DFT-PBEsol run on CsRuHgAs (P4/nmm) finished: ρ(300 K) for 8 nm × 8 nm wire = 40.2 uOhm cm
DFT-PBEsol run on Mg3In2B2 (P-6m2) finished: ρ(300 K) for 8 nm × 8 nm wire = 15.1 uOhm cm
DFT-PBEsol run on BaPd3Zn2 (P6/mmm) finished: ρ(300 K) for 8 nm × 8 nm wire = 9.6 uOhm cm
DFT-PBEsol run on Ca2Pd3Cd (R-3m) finished: ρ(300 K) for 8 nm × 8 nm wire = 23.3 uOhm cm